Computed values

We ran r2SCAN molecular dynamics on the recoil ejection of AlCl from the surface of α-Al₂O₃(0001) (initially bare) modified by replacing O with 2 Cl, 2.9 nm⁻² (kick along the outward normal to the group fragment of 1 Al and 1 Cl as a whole, which has 2 Al-O and 2 Al-Cl bonds to the surface and whose Al lies 1.64 Å below the highest atom, 1.37 nm² cell at 0 K, one trajectory after a recoil of 9.496 eV) (remark: may be off, as the trajectory didn't conserve energy well) and found that its AlCl₃ desorption angle, measured from the normal as it comes clear is 49 °, its in-plane translational energy of AlCl₃ on leaving the surface is 0.63 eV, its E_kin (rot. + vib.) of the outgoing AlCl₃ as it escapes the surface is 2.34 eV, its slab kinetic energy as AlCl₃ clears the surface is 0.84 eV and its max. displacement in the slab as the AlCl₃ group gets clear is 0.35 angstrom.
When interstitial O in HfO2 (space group Pca21) (charge 0, at a 3-fold site of O, C1 symmetry) is calculated with HSE06 at r2SCAN's lattice, the d(O–O) at the defect is 1.421 angstrom.
When the etch step (*O)2SiF2 + HF(g) + H2O(g) → (*O)SiF3 + *OH + H2O(g) (HF breaking the Si-O back bond, with H2O as the proton's relay; once the site has reacted with 1 HF) on (101̄0) α-quartz SiO₂ bearing 7.6 vicinal OH groups per nm² (in-plane cell area of 1.31 nm²) is calculated with r2SCAN+rVV10 (remark: not checked against measurements), the E(slab with both reactants co-adsorbed) − E(slab) − ΣE(isolated molecules) is -1.32 eV, the reaction energy from separated reactants to separated products is -0.37 eV, the net energy change from separated reactants to separated products at the best site located is -0.63 eV and the reaction energy from separated reactants to adsorbed products is -0.46 eV.
When the reaction Si-H* + W(NtBu)2(NMe2)2 → Si-NMe2* + WH(NtBu)2(NMe2) (ligand's swap with surface hydrogen) on Si(100)-(2×1):H (one H per dimer atom) (simulation cell of area 1.18 nm²) is calculated with transition-state theory on HSE06-D3(BJ)//r2SCAN+rVV10 (remark: not checked against measurements), the log_10 k(100 °C) for barrier crossing by the adsorbed reactant (k in s⁻¹) is -0.6, the log_10 k(200 °C) for barrier crossing by the adsorbed reactant (k in s⁻¹) is 2.0, the log_10 k(300 °C) for barrier crossing by the adsorbed reactant (k in s⁻¹) is 3.8 and the log_10 k(400 °C) for barrier crossing by the adsorbed reactant (k in s⁻¹) is 5.0.
We ran r2SCAN-D4/SMD//B3LYP-D4 on the aqueous cleavage of the Si-O bond of Si(CH3)(OH)2-OSiH3 (a cluster model of a low-k organosilicate) by F⁻ (2 further explicit waters, etchant at 1 mol/L, associative path) (remark: this method missed its lab check; the change with temperature is unreliable) and found that its log10(k_Eyring/s⁻¹) per bond at 80 °C with 1 mol/L etchant is 5.2.
When the reaction RuCl2(CO)3* → RuCl(CO)3* + Cl* on Al-terminated RuAl(100) precovered with 5.6 CH3 per nm² (1.07 nm² cell) is calculated with rev-vdW-DF2 (remark: the layer rearranges into a higher form than its reference, and a lower one may exist), the breaking Ru-Cl bond distance at the TS is 3.06 angstrom, the ν_imag of the transition state (magnitude, slab frozen) is 68 cm^-1, the total net Bader charge of the adsorbed species in the TS geometry is -2.42 e and the change in forward activation energy on including zero-point energy is -0.03 eV.
We ran HSE06 on interstitial molybdenum (Moᵢ) in 4H-SiC (4H polytype, charge +1, spin 1/2, about C3v symmetry, nucleus: Mo with 6 Si at 2.19 to 2.57 Å and 6 C at 2.19 to 2.31 Å, part of the defect and with the most spin) (remark: transition-metal guests' couplings missed their lab check; the orbital term is left out, and may be large) and found that its ⁹⁵Mo principal hyperfine coupling constant of smallest magnitude is 21.1 MHz, its intermediate-magnitude principal value of the ⁹⁵Mo hyperfine tensor is 78.7 MHz, its largest-magnitude principal component of the molybdenum-95 hyperfine interaction is 78.7 MHz and its core-polarisation component of the molybdenum-95 isotropic hyperfine interaction is 10.9 MHz.
When the formation of CH₃CH(CH₂)OH* and H* from CH₃CH(CH₃)OH* on the Mo(110) slab with EtCp preadsorbed at a surface density of 2.3 nm⁻² (A = 1.75 nm²) is calculated with RPBE//rev-vdW-DF2 (remark: the clean surface's cell may differ in width), the transition-state energy relative to that on the clean surface, both referenced to the gas phase is 1.20 eV.
We ran rev-vdW-DF2 on subsurface interstitial B under the stepped Ir(211) surface (1.4 B atoms/nm², most stable site 2.15 to 4.3 Å deep) and found that its lowest of three vibrational eigenfrequencies with only the B atom free to move is 662 cm^-1, its middle of three vibrational eigenfrequencies with only the B atom free to move is 681 cm^-1 and its frequency ν of the stiffest of the three localized B modes with the host held fixed is 684 cm^-1.
When a gallium–vacancy defect pair (GaZr–VO) in monoclinic ZrO₂ (charge 0, spin 1/2, on the O site with 3 Zr at a mean 2.09 Å, about C1 symmetry, nucleus: Zr with 6 O at 2.04 to 2.28 Å, 3.48 Å from the atom with the most spin) is calculated with DD-PBE0 on HSE06 geometries (remark: this charge is never the stable one), the spin density integrated over the atom's Voronoi cell is 0.223 electrons.
When the reaction H(surface) + 1/2 Cl2(g) → Cl(surface) + 1/2 H2(g) on H-terminated Ge(110) (one H per top Ge atom) with 8.8 H per nm² replaced by Cl (cell area 1.36 nm²) is calculated with rev-vdW-DF2//r2SCAN+rVV10 (remark: r2SCAN+rVV10 missed its lab check on metals), the average reaction energy from zero to this coverage is -1.35 eV.